First-principles data

At the HSE06 level, O-site Cl in amorphous In-Ga mixed oxide ([In]:[Ga] = 3:1) (O site, d(In–O) = 2.06, 2.07, 2.10 Å in the defect-free cell) (remark: a learned potential made the glass; not checked against measurements; one site in one model) shows a reaction energy for filling the oxygen vacancy with ½Cl2 (charge state 0 → +1, Fermi level at the CBM, negative if favorable) of -1.84 eV and a reaction energy for filling the oxygen vacancy with ½Cl2 (charge state +2 → +1, Fermi level at the CBM, negative if favorable) of -1.19 eV. According to DD-PBE0, F on O's site in amorphous InGaZnO4 of low density (5.53 g/cm³) (at an O site originally bonded to Zn at 1.82 Å, Ga at 1.90 Å, In at 2.21 Å, In at 2.49 Å) (remark: a learned potential made the glass; not checked against measurements; one site in one model) has a reaction energy for filling the oxygen vacancy with ½F2 (charge state 0 → +1, Fermi level at the CBM, negative if favorable) of -3.47 eV and a reaction energy for filling the oxygen vacancy with ½F2 (charge state +2 → +1, Fermi level at the CBM, negative if favorable) of -4.77 eV. At the DD-PBE0 level, O-site N in amorphous Ga-Zn mixed oxide ([Ga]:[Zn] = 5:1) (at the oxygen site bound to gallium at 1.84 and 1.86 Å and to zinc at 2.03 Å before defect formation) (remark: a learned potential made the glass; not checked against measurements, and a related check on crystals missed; one site in one model) shows a reaction energy for filling the oxygen vacancy with ½N2 (charge state 0 → -1, Fermi level at the CBM, negative if favorable) of -1.30 eV and a reaction energy for filling the oxygen vacancy with ½N2 (charge state +2 → -1, Fermi level at the CBM, negative if favorable) of -4.12 eV. At the HSE06 level, O-site N in amorphous Ga-Zn mixed oxide ([Ga]:[Zn] = 1:1) (at the oxygen site bound to gallium at 1.83 and 1.84 Å and to zinc at 1.98 Å before defect formation) (remark: a learned potential made the glass; not checked against measurements, and a related check on crystals missed; one site in one model) shows a reaction energy for filling the oxygen vacancy with ½N2 (charge state 0 → -1, Fermi level at the CBM, negative if favorable) of -1.06 eV and a reaction energy for filling the oxygen vacancy with ½N2 (charge state +2 → -1, Fermi level at the CBM, negative if favorable) of -3.05 eV.